compound & symmetry & system & method & remark & result \\
\hline
monoclinic ordered PtGe$_{0.375}$Si$_{0.625}$ & Pm, no. 6 & - & r2SCAN & - & density of electronic states g(E) within roughly 0.4 eV on either side of the Fermi level 0.252 states/eV per atom \\
trigonal ordered Sn$_{0.125}$Ge$_{0.625}$Si$_{0.25}$ & P3m1, no. 156 & neutral Sn vacancy defect, 32 atoms per supercell & LAK & - & density of electronic states g(E) within roughly 0.4 eV on either side of the Fermi level 0.220 states/eV per atom \\
TiHfCN & I-4m2 & Mo substituting for Ti, 1 in 8 & r2SCAN & - & density of electronic states g(E) within roughly 0.4 eV on either side of the Fermi level 0.264 states/eV per atom \\
monoclinic TaW$_{6}$Mo intermetallic & P2/m, no. 10 & - & PBE & - & density of electronic states g(E) within roughly 0.4 eV on either side of the Fermi level 0.428 states/eV per atom \\
tetragonal HfNbSiGeO$_{8}$ & I-4m2, no. 119 & N-on-O substitution (next to 1 Si), 12.5% N-doped & vdW-DF-C09 & - & density of electronic states g(E) within roughly 0.4 eV on either side of the Fermi level 0.000 states/eV per atom \\
orthorhombic PtGe$_{2}$ (platinum germanide) & Pnnm, no. 58 & - & LAK & - & density of electronic states g(E) within roughly 0.4 eV on either side of the Fermi level 0.332 states/eV per atom \\
tetragonal ordered Hf$_{0.5}$Zr$_{0.5}$Al$_{3}$ & I4mm, no. 107 & - & PBEsol & - & density of electronic states g(E) within roughly 0.4 eV on either side of the Fermi level 0.275 states/eV per atom; shear modulus (VRH average) 87.39 GPa; Young's modulus E in the Hill approximation 207.5 GPa; single-crystal elastic constant C11 216.8 GPa; single-crystal elastic constant C12 69.83 GPa; single-crystal elastic constant C13 52.07 GPa \\
trigonal Zr$_{2}$VN$_{3}$ (zirconium vanadium nitride) & P-3m1, no. 164 & Ti-on-Zr substitution (site 1 of 2), 25% Ti-doped & PBE & - & density of electronic states g(E) within roughly 0.4 eV on either side of the Fermi level 0.574 states/eV per atom; total spin moment per cell 0.002 μ_B; maximum local spin moment 0.020 μ_B \\
cubic Ni & Fm-3m, no. 225 & substitutional Fe impurity, substituted fraction x = 1/27 & PBEsol & - & density of electronic states g(E) within roughly 0.4 eV on either side of the Fermi level 1.386 states/eV per atom; near-E$_{F}$ spin polarization -64.31 %; maximum local spin moment 2.737 μ_B \\
trigonal HfW$_{5}$N$_{6}$ (hafnium tungsten nitride) & P-31m, no. 162 & neutral H interstitial, 36 atoms per supercell & r²SCAN+SOC & - & density of electronic states g(E) within roughly 0.4 eV on either side of the Fermi level 0.392 states/eV per atom \\
Li2AuGe & F-43m & Ga substituting for Au, 1 in 8 & r2SCAN & doubtful: the k-mesh, or the interpolation on it, may be too coarse & density of electronic states g(E) within roughly 0.4 eV on either side of the Fermi level 0.207 states/eV per atom \\
Ti5CoIn2N2 & I4/mmm & Zr substituting for Ti (site 2 of 2), 20% Zr & WC & not the ground state & density of electronic states g(E) within roughly 0.4 eV on either side of the Fermi level 0.915 states/eV per atom; near-E$_{F}$ spin polarization -10.29 %; total spin moment per cell 1.361 μ_B; maximum local spin moment 0.790 μ_B \\
rhombohedral Zr$_{3}$CN & R-3, no. 148 & neutral C self-interstitial, 30 atoms per supercell & LDA & - & density of electronic states g(E) within roughly 0.4 eV on either side of the Fermi level 0.508 states/eV per atom \\
orthorhombic PdCo$_{3}$Si$_{8}$ (palladium cobalt silicide) & Cmmm, no. 65 & neutral N interstitial, 24 atoms per supercell & PBE & - & density of electronic states g(E) within roughly 0.4 eV on either side of the Fermi level 0.240 states/eV per atom \\
FeSb & Cmcm & P substituting for Sb, 1 in 16 & PBEsol & - & density of electronic states g(E) within roughly 0.4 eV on either side of the Fermi level 0.853 states/eV per atom; near-E$_{F}$ spin polarization -3.07 %; total spin moment per cell 0.348 μ_B; maximum local spin moment 1.529 μ_B \\
hexagonal NbWS$_{2}$Te$_{2}$ & P-6m2, no. 187 & - & rev-vdW-DF2 & doubtful & density of electronic states g(E) within roughly 0.4 eV on either side of the Fermi level 0.526 states/eV per atom \\
hexagonal TaMo$_{3}$N$_{4}$ (tantalum molybdenum nitride) & P-6m2, no. 187 & C-on-N substitution (next to 3 Mo and 3 Ta), 25% C-doped & PBE & - & density of electronic states g(E) within roughly 0.4 eV on either side of the Fermi level 0.349 states/eV per atom \\
CuGaSe2 & P3m1 & Al substituting for Ga, 1 in 9 & r2SCAN & - & density of electronic states g(E) within roughly 0.4 eV on either side of the Fermi level 0.171 states/eV per atom \\
hexagonal Hf$_{3}$Cu$_{4}$Ge$_{2}$ (hafnium copper germanide) & P-62m, no. 189 & neutral Cu vacancy defect (9-fold site), 27 atoms per supercell & LDA & - & density of electronic states g(E) within roughly 0.4 eV on either side of the Fermi level 0.373 states/eV per atom \\
Zr$_{2}$CS MAX phase & - & Cl-on-S substitution, 25% Cl-doped & r2SCAN & - & density of electronic states g(E) within roughly 0.4 eV on either side of the Fermi level 0.294 states/eV per atom \\
rhombohedral OsAgS$_{3}$ (osmium silver sulfide) & R3c, no. 161 & W-on-Os substitution, substituted fraction x = 1/6 & PBE & - & density of electronic states g(E) within roughly 0.4 eV on either side of the Fermi level 0.646 states/eV per atom \\
monoclinic SnSi$_{2}$ (tin silicide) & Cm, no. 8 & P-on-Si substitution (site 6 of 8), 12.5% P-doped & PBE & - & density of electronic states g(E) within roughly 0.4 eV on either side of the Fermi level 0.167 states/eV per atom \\
C15 HfFe$_{2}$ & - & Zr-on-Hf substitution, 25% Zr-doped & revPBE & - & density of electronic states g(E) within roughly 0.4 eV on either side of the Fermi level 0.786 states/eV per atom; near-E$_{F}$ spin polarization -9.34 %; total spin moment per cell 12.74 μ_B; maximum local spin moment 1.938 μ_B \\
hexagonal TaPbSe$_{2}$ (tantalum lead selenide) & P-6m2, no. 187 & As-on-Pb substitution, 25% As-doped & revTPSS & - & density of electronic states g(E) within roughly 0.4 eV on either side of the Fermi level 0.325 states/eV per atom \\
orthorhombic PtPdSi$_{2}$ (platinum palladium silicide) & Pmn2$_{1}$, no. 31 & neutral Pd antisite on the Pt site, 32 atoms per supercell & PBE & - & density of electronic states g(E) within roughly 0.4 eV on either side of the Fermi level 0.280 states/eV per atom \\
tetragonal Ru$_{4}$RhCoAl$_{6}$ intermetallic & P4mm, no. 99 & Ga-on-Al substitution (next to 6 Al, 2 Co, 2 Rh and 4 Ru), 16.7% Ga-doped & r²SCAN+rVV10 & doubtful & density of electronic states g(E) within roughly 0.4 eV on either side of the Fermi level 0.484 states/eV per atom \\
δ′-NbN & P63/mmc & neutral H interstitial, 36-atom cell & PBE & - & density of electronic states g(E) within roughly 0.4 eV on either side of the Fermi level 0.182 states/eV per atom \\
tetragonal YCd$_{4}$SbS$_{4}$ & P4/mmm, no. 123 & - & PBE & - & density of electronic states g(E) within roughly 0.4 eV on either side of the Fermi level 0.197 states/eV per atom \\
trigonal MgGeNSb & P3m1, no. 156 & neutral N self-interstitial, 36 atoms per supercell & PBEsol & - & density of electronic states g(E) within roughly 0.4 eV on either side of the Fermi level 0.109 states/eV per atom \\
cubic Zr$_{4}$CuAuSe$_{8}$ (zirconium copper gold selenide) & F-43m, no. 216 & - & PBEsol & doubtful & density of electronic states g(E) within roughly 0.4 eV on either side of the Fermi level 0.394 states/eV per atom \\
orthorhombic CoNiAs$_{2}$ (cobalt nickel arsenide) & Pnnm, no. 58 & (001) facet, 9.1 Å thick film & PBEsol & - & density of electronic states g(E) within roughly 0.4 eV on either side of the Fermi level 0.688 states/eV per atom \\
rhombohedral La$_{2}$SbBi & R-3m, no. 166 & neutral La vacancy defect, 28 atoms per supercell & PBEsol & doubtful & density of electronic states g(E) within roughly 0.4 eV on either side of the Fermi level 0.451 states/eV per atom \\